Calculated properties

formula & space group & case & theory & remark & result \\
\hline
Re1 S4 V1 & - & ultrathin sheet & GLLB-SC & - & calculated band gap E$_g$ 1.56 eV \\
AuRbSe & Cmcm & (001) in-plane biaxial strain of +4.5%, no out-of-plane cell relaxation & GW (G₀W₀@PBE) & - & calculated minimum direct energy gap 3.229 eV \\
MoWSe$_3$Te & - & 2D slab, uniaxial ΔL/L$_0$ = +0.75% along the in-plane direction orthogonal to a shortest lattice vector & DFT (PBEsol) & doubtful & ionisation energy 5.34 eV \\
IrCu & Pm-3m & - & WC & - & mean carrier speed at the Fermi energy 3.298 10⁵ m/s; spin polarisation in the vicinity of the Fermi level -1.83 % \\